DFT results

According to r2SCAN, Pd4Ni4Pt in I4/mmm has a density of electronic states g(E) within roughly 0.2 eV on either side of the Fermi level of 1.136 states/eV per atom, a spin polarisation of the electronic states near the Fermi level of -76.69 % and a largest local magnetic moment (spin contribution) of 0.989 Bohr magnetons.
At the HISS level, 2H-NbSe₂ (-1% axial strain in the [112̄0] direction) shows a computed E_gap of 0.0 eV. In the lab, unstrained NbSe2 (2H, P63/mmc) shows a band gap of 0 eV (a metal, no gap).
At the OFR2 level, SrMgAl₄ in F4̄3m, no. 216 shows an atomic volume of 21 Å3/atom.
At the HSE06 level, CsCaClBr2 in Cmcm shows a computed minimum direct band gap of 6.084 eV.
At the HSE06 level, ordered Hf₀.₅Ti₀.₅Rh₃ in P4/mmm, no. 123 (ε_biax = -1.2% in the (001) plane) shows a computed E_gap of 0.0 eV.
According to r2SCAN, Cu₃In in Pmmn, no. 59 has a lattice constant a of 4.304 Å, a length of lattice vector b of 5.406 Å, a cell length c of 4.754 Å, a density of 9.171 g cm⁻³ and an average nearest-neighbor distance ⟨dNN⟩ of 2.585 Å.
According to HSE06, Ag₂ZnCl₄ in Ama2, no. 40 (remark: doubtful: it includes the strain energy of another functional's geometry) has a relative energy vs. I4̄ ordering of 32.82 meV/atom.
According to r2SCAN, PtCu3 in Pm-3m (+2% biaxial strain in the (110) plane) has a computed E_gap of 0.0 eV. When unstrained PtCu3 (ordered L1_2, Pm-3m) is measured, the band gap is 0 eV (metallic, no gap).
According to PBEsol, Hf3Co4Ge4 in Immm has a density of electronic states g(E) within roughly 0.4 eV on either side of the Fermi level of 0.691 states/eV per atom.
According to MVS, YSe₂ in C2/m, no. 12 (constrained to the ScSe₂ lattice) has a density of electronic states g(E) within roughly 0.2 eV on either side of the Fermi level of 0.060 states/eV per atom.
At the B1WC level, ordered Cd₀.₅Zn₀.₅S₀.₂₅Te₀.₇₅ in R3m, no. 160 shows a computed minimum direct band gap of 0.915 eV.
According to OFR2, DyCo₃B₂ in P6/mmm, no. 191 has a spin polarisation of the electronic states near the Fermi level of -10.63 % and a largest local magnetic moment (spin contribution) of 4.734 Bohr magnetons.